Calculated properties

Cr3InMg2S8 [R-3m]; DFT-r2SCAN; average QTAIM atomic volume of Mg 6.5 Å³; average QTAIM atomic volume of In 14.6 Å³; average QTAIM atomic volume of Cr 9.9 Å³; average QTAIM atomic volume of S 27.4 Å³
NbNiZn [P-62m]; DFT-r2SCAN; average QTAIM atomic volume of Nb 14.3 Å³; average QTAIM atomic volume of Ni 13.8 Å³; average QTAIM atomic volume of Zn 13.2 Å³
Cl6LiTl2Yb [P21/c]; r2SCAN+rVV10; average QTAIM atomic volume of Li 3.6 Å³; average QTAIM atomic volume of Tl 30.4 Å³; average QTAIM atomic volume of Yb 13.4 Å³; average QTAIM atomic volume of Cl 29.7 Å³
calcium hydroxide chloride (Ca(OH)Cl) [P63mc]; DFT-r2SCAN; average QTAIM atomic volume of Ca 12.7 Å³; average QTAIM atomic volume of O 17.8 Å³; average QTAIM atomic volume of H 2.4 Å³; average QTAIM atomic volume of Cl 30.6 Å³
BiMgO6Rh2 [R3]; DFT-r2SCAN; average QTAIM atomic volume of Bi 15.6 Å³; average QTAIM atomic volume of Mg 5.0 Å³; average QTAIM atomic volume of Rh 11.8 Å³; average QTAIM atomic volume of O 11.7 Å³
CoNiTa4 [I422]; DFT-r2SCAN; average QTAIM atomic volume of Ta 16.0 Å³; average QTAIM atomic volume of Co 14.2 Å³; average QTAIM atomic volume of Ni 14.1 Å³
AuP2Rb5 [P63/mmc]; r2SCAN+rVV10; average QTAIM atomic volume of Rb 31.3 Å³; average QTAIM atomic volume of Au 34.3 Å³; average QTAIM atomic volume of P 45.2 Å³
GaNi3Te2 [P63/mmc]; r2SCAN+rVV10; average QTAIM atomic volume of Ni 11.9 Å³; average QTAIM atomic volume of Ga 12.3 Å³; average QTAIM atomic volume of Te 30.1 Å³
In4PdTi3 [P4/mmm]; DFT-r2SCAN; average QTAIM atomic volume of Ti 14.1 Å³; average QTAIM atomic volume of Pd 18.1 Å³; average QTAIM atomic volume of In 22.5 Å³
Hf4InTi [C2/m]; DFT-r2SCAN; average QTAIM atomic volume of Hf 21.6 Å³; average QTAIM atomic volume of Ti 15.7 Å³; average QTAIM atomic volume of In 25.4 Å³
Cl6TlVY [P-31c]; r2SCAN+U+rVV10; average QTAIM atomic volume of Tl 32.8 Å³; average QTAIM atomic volume of Y 13.9 Å³; average QTAIM atomic volume of V 11.4 Å³; average QTAIM atomic volume of Cl 32.8 Å³
Pd7Y [Fm-3m]; DFT-r2SCAN; average QTAIM atomic volume of Y 12.6 Å³; average QTAIM atomic volume of Pd 16.4 Å³
Pt9SbZn2 [P4/mmm]; DFT-r2SCAN; average QTAIM atomic volume of Pt 16.7 Å³; average QTAIM atomic volume of Zn 9.8 Å³; average QTAIM atomic volume of Sb 14.8 Å³
TaNbGe [Fmmm]; DFT-r2SCAN; average QTAIM atomic volume of Ta 17.2 Å³; average QTAIM atomic volume of Nb 16.1 Å³; average QTAIM atomic volume of Ge 17.4 Å³
Fr2PbTl2 [C2/c]; DFT-r2SCAN; average QTAIM atomic volume of Fr 50.5 Å³; average QTAIM atomic volume of Tl 43.7 Å³; average QTAIM atomic volume of Pb 49.5 Å³
Co5Mn3 [Cmmm]; DFT-r2SCAN; average QTAIM atomic volume of Mn 10.7 Å³; average QTAIM atomic volume of Co 12.1 Å³
Cr8Nb3Si8 [Pnma]; DFT-r2SCAN; average QTAIM atomic volume of Nb 13.7 Å³; average QTAIM atomic volume of Cr 10.9 Å³; average QTAIM atomic volume of Si 15.6 Å³
CaFeLaO6Sn [Pc]; r2SCAN+U; average QTAIM atomic volume of Ca 11.8 Å³; average QTAIM atomic volume of La 17.5 Å³; average QTAIM atomic volume of Fe 7.5 Å³; average QTAIM atomic volume of Sn 9.6 Å³; average QTAIM atomic volume of O 13.0 Å³
barium zinc oxide (BaZnO2) [Cmcm]; DFT-r2SCAN; average QTAIM atomic volume of Ba 22.4 Å³; average QTAIM atomic volume of Zn 10.7 Å³; average QTAIM atomic volume of O 14.4 Å³
Ga2HfMo2 [P4/mbm]; DFT-r2SCAN; average QTAIM atomic volume of Hf 14.5 Å³; average QTAIM atomic volume of Mo 18.2 Å³; average QTAIM atomic volume of Ga 15.0 Å³
palladium disulfide (PdS2) [Pnnm]; DFT-r2SCAN; average QTAIM atomic volume of Pd 16.1 Å³; average QTAIM atomic volume of S 18.6 Å³
BiSeTe2Y4 [P2/m]; r2SCAN+rVV10; average QTAIM atomic volume of Y 17.1 Å³; average QTAIM atomic volume of Bi 42.0 Å³; average QTAIM atomic volume of Te 41.1 Å³; average QTAIM atomic volume of Se 33.2 Å³
Cu5Sc [P6/mmm]; DFT-r2SCAN; average QTAIM atomic volume of Sc 11.7 Å³; average QTAIM atomic volume of Cu 14.1 Å³
Ag2CaZn4 [I4/mmm]; DFT-r2SCAN; average QTAIM atomic volume of Ca 13.8 Å³; average QTAIM atomic volume of Ag 19.5 Å³; average QTAIM atomic volume of Zn 17.2 Å³
GaGe3Sr4 [Pmm2]; DFT-r2SCAN; average QTAIM atomic volume of Sr 21.9 Å³; average QTAIM atomic volume of Ga 35.9 Å³; average QTAIM atomic volume of Ge 37.1 Å³
Ga2Ge2O8Sr [P21/c]; DFT-r2SCAN; average QTAIM atomic volume of Sr 18.0 Å³; average QTAIM atomic volume of Ga 8.9 Å³; average QTAIM atomic volume of Ge 8.0 Å³; average QTAIM atomic volume of O 17.2 Å³
Ca5YZn6 [Cmmm]; DFT-r2SCAN; average QTAIM atomic volume of Ca 15.3 Å³; average QTAIM atomic volume of Y 18.5 Å³; average QTAIM atomic volume of Zn 32.1 Å³
In2Se5 [C2/m]; r2SCAN+rVV10; average QTAIM atomic volume of In 19.5 Å³; average QTAIM atomic volume of Se 30.4 Å³
C8H12O8Si [P-421c]; r2SCAN+rVV10; average QTAIM atomic volume of H 6.1 Å³; average QTAIM atomic volume of Si 2.9 Å³; average QTAIM atomic volume of C 7.8 Å³; average QTAIM atomic volume of O 16.8 Å³
ClCs5F4 [C2/m]; r2SCAN+rVV10; average QTAIM atomic volume of Cs 35.9 Å³; average QTAIM atomic volume of Cl 35.4 Å³; average QTAIM atomic volume of F 18.4 Å³
C8H18Si2 [P21/c]; r2SCAN+rVV10; average QTAIM atomic volume of Si 4.4 Å³; average QTAIM atomic volume of C 16.1 Å³; average QTAIM atomic volume of H 7.4 Å³
Ag3Cl8Np [R-3m]; r2SCAN+rVV10; average QTAIM atomic volume of Ag 18.5 Å³; average QTAIM atomic volume of Np 18.0 Å³; average QTAIM atomic volume of Cl 28.5 Å³